Calculated properties

According to LDA on r2SCAN+rVV10 geometries, an unsupported (001) nanosheet comprising 6 cationic layers of m-HfO2 (P21/c) (2×1, no adsorbates, 1 Nb_Hf + 1 N_O / 53 Å², dopants in the outermost cation layer) (remark: the same calculation in r2SCAN+rVV10 missed its lab check) has an E_seg relative to the middle of the film (negative means favorable) of -0.885 eV per Nb.